Computed values

LiKTe [#129] / DFT-HSE06 / electronic permittivity 4.15 / refractive index 2.04 / birefringence 0.072 / reflectance below the gap 0.117 / electronic polarisability 10.8 Å³ per formula unit
BiFeO4 [I41md] / r²SCAN+U / vibrational free energy (50 K) 63 meV/atom / vibrational free energy (100 K) 61 meV/atom / vibrational free energy (200 K) 52 meV/atom / vibrational free energy (298 K) 35 meV/atom / vibrational free energy (600 K) -54 meV/atom / vibrational free energy (1000 K) -228 meV/atom
SnHgCuAgS₄ [#82] / DFT-r2SCAN / calculated band gap 0.00 eV
(pentafluorophenyl)silver(I) [#63] / r²SCAN+rVV10 (remark: without LO-TO splitting) / highest zone-center phonon frequency 1644 cm⁻¹
Ag3O [P-31m] / DFT-r2SCAN / phonon energy below which half of the resistivity at 77 K lies 9.5 meV
LiY(BH4)4 [P-42m], holes / r²SCAN + SOC / Seebeck coefficient at 900 K (doping 1e+18 per cm³) 797 μV/K / Seebeck coefficient at 900 K (doping 1e+19 per cm³) 599 μV/K / Seebeck coefficient at 900 K (doping 1e+20 per cm³) 401 μV/K / Seebeck coefficient at 900 K (doping 1e+21 per cm³) 206 μV/K
Sc2Te5O13 [P-1], at 600 K / r²SCAN+rVV10 / lattice thermal conductivity (a) 1.7 W/(m K) / lattice thermal conductivity (b) 1.3 W/(m K) / lattice thermal conductivity (c) 1.2 W/(m K)
ordered HfSe₀.₅S₁.₅ [#164] / r²SCAN+rVV10 / rms displacement along one axis at 0 K (Hf) 0.035 Å / rms displacement along one axis at 0 K (Se) 0.040 Å / rms displacement along one axis at 0 K (S) 0.049 Å